Calculations on CsMgAgSe2 in Cmme with PET-OMAD-S+D3(BJ) (machine-learned potential) yield a formation energy of -0.9 eV/atom.

Calculations on hexagonal Ta₄Nb₃ in P6/mmm (ε_biax = -3.6% in the (0001) plane) with MACE-MPA-0 (machine-learned potential) (remark: without LO-TO splitting) yield a highest zone-center phonon frequency of 378 cm-1.

With HSE06, we obtain for trigonal ScAl₃N₄ in P3m1 (ε_biax = -0.5% in the (0001) plane) a computed smallest direct gap of 4.204 eV.

Calculations on rhombohedral cesium hexafluorobromate(V) in R-3m (ε_biax = +1.5% in the (11-20) plane) with HSE06 yield a lattice constant a of 5.953 Å, a lattice constant c of 16.39 Å, a density of 3.281 g/cm³, a mean distance to the nearest neighbour of 2.047 Å, a shortest distance from Cs to its first shell of neighbours of 3.352 Å and a longest distance from Cs to its first shell of neighbours of 3.423 Å.

Calculations on tetragonal Co₄Zn in I4/m (at 8 gigapascals) with r²SCAN yield a lattice constant a of 5.545 Å, a lattice constant c of 3.519 Å, a density of 9.242 g/cm³, a mean distance to the nearest neighbour of 2.442 Å, a shortest distance from Zn to its first shell of neighbours of 2.487 Å and a longest distance from Zn to its first shell of neighbours of 2.500 Å.

Calculations on In2AlGaSSe3 in Cm with rVV10 yield a hole mass (harmonic mean over directions) of 0.186 m_e, a shear modulus (Hill average) of 16.02 GPa, a Young's modulus (Hill average) of 40.78 GPa, a highest zone-centre vibration of the computed cell of 354.1 cm⁻¹, an energy of mixing from In2Ga2SSe3 and In2Al2SSe3 in the Cm structure of -6.454 meV/atom and a Poisson's ratio (Hill average) of 0.273.

With r²SCAN, we obtain for monoclinic Ba₂LuWO₆ in C2/m a mean distance from the Ba site to its 5 nearest neighbours of 2.945 Å.

With PBEsol, we obtain for Ti4NiCu3 in P4mm a density of states within about 0.2 eV of the Fermi level of 0.608 states/eV per atom, a shear modulus (Hill average) of 70.31 GPa, a Young's modulus (Hill average) of 182.8 GPa, an elastic constant C11 of 257.1 GPa, an elastic constant C12 of 73.39 GPa and an elastic constant C13 of 123.7 GPa.

Calculations on MgZn2S3 in I-4m2 (at 3 GPa) with r²SCAN yield a computed band gap of 3.2 eV.

With r²SCAN, we obtain for LaPdAuZn in R3m a density of states within about 0.2 eV of the Fermi level of 0.493 states/eV per atom and a mean Fermi velocity of 5.882 10⁵ m/s.

Calculations on LaRh2Si2N in I4/mmm with PBEsol yield a lowest optical phonon at the zone centre (negative if imaginary) of 107.1 cm⁻¹.

With LAK, we obtain for triclinic Hf₂NbV₅S₁₂ in P1 (remark: doubtful: it includes the strain energy of another functional's geometry) a formation energy of -1.1 eV/atom.